According to DFT-r2SCAN, HfNb2V3N6 (space group P312, no. 149) (remark: doubtful) has a mean density of states in a window of roughly ±0.4 eV centred on EF of 0.271 states/eV per atom, an electron spin polarization in an energy window around EF of -35.49 % and a maximum local spin moment of 1.540 Bohr magnetons.

According to vdW-DF-cx, Ti3Ru2PtFe3Al3 (space group Imm2, no. 44) has a mean density of states in a window of roughly ±0.4 eV centred on EF of 0.752 states/eV per atom.

At the vdW-DF level, SrAuZnSi2 (space group F222, no. 22) shows a mean density of states in a window of roughly ±0.4 eV centred on EF of 0.252 states/eV per atom.

At the HISS level, TaAg2 (space group Cmcm, no. 63) shows a mean density of states in a window of roughly ±0.4 eV centred on EF of 0.393 states/eV per atom and a Γ-point frequency of the computational cell's topmost phonon branch of 183.1 cm^-1.

According to r²SCAN+rVV10, Zr3CuAu5Al3 (space group Imm2, no. 44) has a mean density of states in a window of roughly ±0.4 eV centred on EF of 0.282 states/eV per atom.

At the DFT-r2SCAN level, Re2FeAl (space group Pmmm, no. 47) shows a mean density of states in a window of roughly ±0.4 eV centred on EF of 0.711 states/eV per atom, an electron spin polarization in an energy window around EF of -17.97 % and a maximum local spin moment of 2.556 Bohr magnetons.

At the DFT-PBEsol level, Pb3Sn2HgTe6 (space group C2/m, no. 12) shows a mean density of states in a window of roughly ±0.4 eV centred on EF of 0.276 states/eV per atom, a GH of 18.75 GPa, a VRH Young's modulus of 49.59 GPa, a VRH Poisson's ratio of 0.322, a polycrystalline P-wave velocity of 2.985 km/s and a S-wave velocity of the polycrystalline material of 1.529 km/s.

According to OFR2, Ti10CdIn (space group C2/m, no. 12) has a mean density of states in a window of roughly ±0.4 eV centred on EF of 1.278 states/eV per atom and a ΔE_mix vs. Cmmm Ti5In and Cmmm Ti5Cd of -2.727 meV atom⁻¹.

According to DFT-PBEsol, Fe2SnSi3 (space group I4mm) has a mean density of states in a window of roughly ±0.4 eV centred on EF of 0.497 states/eV per atom, an electron spin polarization in an energy window around EF of 14.67 %, a GH of 93.53 GPa, a VRH Young's modulus of 234.8 GPa, a Γ-point frequency of the computational cell's topmost phonon branch of 476.6 cm^-1 and a maximum local spin moment of 0.146 Bohr magnetons.

At the DFT-r2SCAN level, LaCuAl3 (space group Fmm2, no. 42) shows a mean density of states in a window of roughly ±0.4 eV centred on EF of 0.286 states/eV per atom and a Γ-point frequency of the computational cell's topmost phonon branch of 331.6 cm^-1.

At the DFT-PBEsol level, Ta3Co3Rh2 (space group Amm2, no. 38) shows a mean density of states in a window of roughly ±0.4 eV centred on EF of 0.872 states/eV per atom, a GH of 79.67 GPa, a VRH Young's modulus of 216.6 GPa, a Γ-point frequency of the computational cell's topmost phonon branch of 232.8 cm^-1, a ΔE_mix vs. Cmmm Ta3Rh5 and Cmmm Ta3Co5 of 26.89 meV atom⁻¹ and a VRH Poisson's ratio of 0.359.

According to DFT-HSE06, BaInZnGa2 (space group F222) has a mean density of states in a window of roughly ±0.4 eV centred on EF of 0.267 states/eV per atom and a Γ-point frequency of the computational cell's topmost phonon branch of 202.8 cm^-1.

According to DFT-r2SCAN, SrAg2GaSi (space group C2, no. 5) has a mean density of states in a window of roughly ±0.4 eV centred on EF of 0.369 states/eV per atom and a Γ-point frequency of the computational cell's topmost phonon branch of 250.7 cm^-1.

According to HSE12s, TaTiRu10 (space group Imm2, no. 44) has a mean density of states in a window of roughly ±0.4 eV centred on EF of 0.837 states/eV per atom and a ΔE_mix vs. P-62m TaRu5 and P-62m TiRu5 of 2.631 meV atom⁻¹.

According to optPBE-vdW, Rh3Pd3Zn3InGa2 (space group Cmm2, no. 35) has a mean density of states in a window of roughly ±0.4 eV centred on EF of 0.370 states/eV per atom and a ΔE_mix vs. P4mm RhPdZnGa and P4mm RhPdZnIn of 16.13 meV atom⁻¹.

According to DFT-HSE06, Ti6Nb4CoPd (space group I4/mmm, no. 139) (+1.5% biaxial strain in the (110) plane) has a mean density of states in a window of roughly ±0.4 eV centred on EF of 0.987 states/eV per atom and an average in-plane stress (tensile positive) of -0.233 GPa.

According to DFT-r2SCAN, Ti6ZrMoC4 (space group R3m, no. 160) has a mean density of states in a window of roughly ±0.4 eV centred on EF of 0.646 states/eV per atom.

According to DFT-PBEsol, Sr2ZnNi3Si4N2 (space group C222) has a mean density of states in a window of roughly ±0.4 eV centred on EF of 0.347 states/eV per atom, a GH of 55.05 GPa, a VRH Young's modulus of 143.8 GPa, a Γ-point frequency of the computational cell's topmost phonon branch of 958.8 cm^-1, a ΔE_mix vs. I4/mmm SrNi2Si2N and I4/mmm SrZn2Si2N of -3.920 meV atom⁻¹ and a VRH Poisson's ratio of 0.306.

At the MS1 level, Zr2Ti2SiGe (space group Imma, no. 74) shows a mean density of states in a window of roughly ±0.4 eV centred on EF of 0.792 states/eV per atom.

According to DFT-PBEsol, Sc3HfTa2P6 (space group C2/m, no. 12) has a mean density of states in a window of roughly ±0.4 eV centred on EF of 0.373 states/eV per atom.

At the DFT-HSE06 level, V2Ni3Pd (space group Pmm2, no. 25) shows a mean density of states in a window of roughly ±0.4 eV centred on EF of 0.574 states/eV per atom and a Γ-point frequency of the computational cell's topmost phonon branch of 285.9 cm^-1.

According to DFT-PBEsol, ZrNbW (space group Imma, no. 74) has a mean density of states in a window of roughly ±0.4 eV centred on EF of 1.055 states/eV per atom.

According to DFT-HSE06, Zr5GeTa2C2 (space group I4/mmm, no. 139) has a mean density of states in a window of roughly ±0.4 eV centred on EF of 0.540 states/eV per atom and a Γ-point frequency of the computational cell's topmost phonon branch of 585.3 cm^-1.

According to TM, NiCu4 (space group C2/m, no. 12) (remark: doubtful: the cell isn't fully relaxed) has a mean density of states in a window of roughly ±0.4 eV centred on EF of 0.548 states/eV per atom.

At the DFT-PBEsol level, PtRh4Au4 (space group I4/mmm, no. 139) (remark: doubtful) shows a mean density of states in a window of roughly ±0.4 eV centred on EF of 1.378 states/eV per atom.

According to DFT-r2SCAN, TiNbB2 (space group Pm, no. 6) has a mean density of states in a window of roughly ±0.4 eV centred on EF of 0.372 states/eV per atom, a Γ-point frequency of the computational cell's topmost phonon branch of 700.7 cm^-1 and a ΔE_mix vs. Cmcm NbB and Cmcm TiB of -9.962 meV atom⁻¹.

At the DFT-r2SCAN level, Ruddlesden-Popper Sr3Fe2O6 (+3% shear strain between [001] and [110]) (remark: not the ground state) shows a mean density of states in a window of roughly ±0.4 eV centred on EF of 0.165 states/eV per atom, an electron spin polarization in an energy window around EF of -50.45 %, a maximum local spin moment of 3.730 Bohr magnetons, a total energy per atom referenced to zero strain of 2.263 meV atom⁻¹ and a shearing stress (τ) of 1.744 GPa.

At the DFT-r2SCAN level, ZnHg2Te3 (space group I212121) shows a mean density of states in a window of roughly ±0.4 eV centred on EF of 0.059 states/eV per atom.

According to r²SCAN-L, Hf2TaV3N6 (space group R32, no. 155) (on the lattice of Hf2TaNb3N6) has a mean density of states in a window of roughly ±0.4 eV centred on EF of 0.502 states/eV per atom.

According to SOGGA, PbGe5 (space group Cm) has a mean density of states in a window of roughly ±0.4 eV centred on EF of 0.144 states/eV per atom.

According to DFT (LDA), CaYIrRh3 (space group R3m, no. 160) has a mean density of states in a window of roughly ±0.4 eV centred on EF of 0.850 states/eV per atom.

According to DFT (LDA), alpha-TiBr3 has a mean density of states in a window of roughly ±0.4 eV centred on EF of 0.849 states/eV per atom, an electron spin polarization in an energy window around EF of 85.87 % and a maximum local spin moment of 0.769 Bohr magnetons.